First-principles data

[scalar-relativistic r2SCAN] pair of neutral Pd and Lu atoms in vacuum, lowest electronic state found, spin-unrestricted: N↑ − N↓ at 1.4 Å separation = 1, N↑ − N↓ at 1.5 Å separation = 1, N↑ − N↓ at 1.6 Å separation = 1, N↑ − N↓ at 1.8 Å separation = 1, N↑ − N↓ at 2 Å separation = 1, N↑ − N↓ at 2.2 Å separation = 1